r2SCAN+rVV10 on rescaled rev-vdW-DF2 geometries run on atomic fluorine occupying a subsurface interstice of nickel/silicon-terminated NiSi(111), axes b < a < c, the most weakly bound atom of an adsorbed layer of 5.2 F atoms/nm² (4 per cell), with the others left on the surface, most stable site up to 2.15 Å deep (remark: the same calculation in rev-vdW-DF2 missed its lab check on pure metals; metastable, as a structure with another adatom moved lies lower) finished: energy relative to F on the surface = 4.11 eV
r2SCAN+rVV10 on rescaled rev-vdW-DF2 geometries run on atomic fluorine occupying a subsurface interstice of aluminum/iridium-terminated IrAl(110), F coverage of 2.0 atoms/nm², most favorable site 2.15 to 4.3 Å beneath the surface (remark: the same calculation in rev-vdW-DF2 missed its lab check on pure metals; reference state: has an imaginary mode, so a lower structure may lie near) finished: energy relative to F on the surface = 5.59 eV
RPBE on rescaled rev-vdW-DF2 geometries run on atomic fluorine incorporated interstitially just below the Al-terminated (001) facet of θ-CuAl2, F adlayer at 9.6 at./nm² (7 at./cell), most weakly held atom buried at its energetically preferred site no more than 2.15 Å down, rest of the layer still on the surface (remark: the same calculation in rev-vdW-DF2 missed its lab check on pure metals; the layer reconstructs the surface, and other reconstructions may be lower; a whole plane shifted sideways, so it may depend on the slab's size; metastable, as a structure with a displaced host atom lies lower) finished: energy relative to F on the surface = 1.15 eV